DFT results

According to PBEsol ΔSCF on r²SCAN+rVV10 geometries, an N atom (bonded to 2 H and N, and to Hf of the surface; one of 2 alike) of intact adsorbed N2H4 on amorphous HfO2 with 6.7 F per nm² (coverage 0.84 per nm²) (remark: its lab check passed, but had no case like this; one small patch, and a learned potential made the glass; the surface is metastable, as it has a lower form; a bond of the surface opens) has a N 1s core ionization energy (relative to the vacuum level of the surface with no adsorbate, calibrated using one experimental peak) of 407.41 eV.